Ir2Ni in Pnma, (001)-oriented surface, 7.9 Å slab; r2SCAN meta-GGA; mean nearest-neighbour distance 2.521 Å; film thickness t from the outermost nuclear positions 6.319 Å; shortest nearest-neighbor distance 2.487 Å
beta-O3Te; r2SCAN meta-GGA; median photon energy of the optical transitions 8.916 eV